Within DFT-r2SCAN, a magnesium–oxygen defect pair (Mg_Ga–O_P) in GaP (charge state -2, Cs symmetry) is found to have an average O–Ga bond length (2 bonds of the defect O, 64-site supercell, single k-point) of 1.907 Å, a Mg-O bond distance at the defect in the 64-site cell with one k-point of 1.998 Å and a net spin magnetic moment of 0 μ_B.